{"formula": "Ba₂MnH₇", "sg": "Cm", "xc": "PBEsol", "⟨d_NN⟩ (Mn site, 7-fold coordination) [Å]": 1.623}